At the r2SCAN meta-GGA level, tetragonal TiNbN (P4/nmm, #129) shows a mean density of states in a window of roughly ±0.2 eV centred on EF of 0.410 states/eV per atom. At the DFT (PBEsol) level, tetragonal HfCu (P4/nmm, #129) shows a mean density of states in a window of roughly ±0.2 eV centred on EF of 0.529 states/eV per atom, a mean carrier speed at the Fermi energy of 4.917 10⁵ m/s, an isotropic shear modulus μ (Hill approximation) of 61.53 GPa, a Young's modulus E in the Hill approximation of 160.9 GPa, an elastic tensor component C11 of 197.3 GPa and an elastic tensor component C12 of 97.74 GPa. According to TM, tetragonal CaCu2SiAs (I4mm, #107) has a mean density of states in a window of roughly ±0.2 eV centred on EF of 0.208 states/eV per atom. According to HSE06 hybrid DFT, orthorhombic VPSe (Immm, #71) (on the lattice of NbPSe) has a mean density of states in a window of roughly ±0.2 eV centred on EF of 0.260 states/eV per atom, a spin polarization P close to the Fermi level of 50.41 % and a largest local magnetic moment (spin contribution) of 1.601 μ_B. At the DFT-LDA level, TiAs (P63/mmc) (+4.5% uniaxial strain along [11-20], other dimensions held) shows a mean density of states in a window of roughly ±0.2 eV centred on EF of 0.464 states/eV per atom, an energy difference ΔE with respect to the unstrained lattice of 20.53 meV atom⁻¹ and a tension-positive uniaxial stress of 8.604 GPa. At the r2SCAN meta-GGA level, tetragonal AuAg2Zn (I4/mmm, #139) shows a mean density of states in a window of roughly ±0.2 eV centred on EF of 0.262 states/eV per atom, a mean carrier speed at the Fermi energy of 13.45 10⁵ m/s, an orientationally averaged unscreened plasma frequency of 8.648 eV, an intraband plasma frequency ωp (E ∥ ab) of 8.536 eV, an ωp ∥ c of 8.868 eV and a ρ0λ averaged over transport directions of 8.984 10⁻¹⁶ Ω m². According to GAM, cubic Cu2As (Fm-3m, #225) has a mean density of states in a window of roughly ±0.2 eV centred on EF of 0.417 states/eV per atom, a mean carrier speed at the Fermi energy of 7.560 10⁵ m/s, an orientationally averaged unscreened plasma frequency of 6.347 eV and a ρ0λ averaged over transport directions of 9.670 10⁻¹⁶ Ω m². According to optPBE-vdW, cubic NbPt3 (Pm-3m, #221) (on the lattice of NbRh3) has a mean density of states in a window of roughly ±0.2 eV centred on EF of 1.272 states/eV per atom and a mean carrier speed at the Fermi energy of 2.682 10⁵ m/s. According to HSE06 hybrid DFT, Zr2MoPd (P4/mmm) has a mean density of states in a window of roughly ±0.2 eV centred on EF of 0.534 states/eV per atom and a mean carrier speed at the Fermi energy of 4.424 10⁵ m/s. At the optB86b-vdW level, monoclinic ZnNS3 (C2/m, #12) shows a mean density of states in a window of roughly ±0.2 eV centred on EF of 0.174 states/eV per atom. At the r2SCAN meta-GGA level, Zr3Rh2NiGa3 (P-62m) shows a mean density of states in a window of roughly ±0.2 eV centred on EF of 0.511 states/eV per atom. According to optB88-vdW, YTiGe (P4/nmm) (on the lattice of YZrGe) has a mean density of states in a window of roughly ±0.2 eV centred on EF of 1.054 states/eV per atom.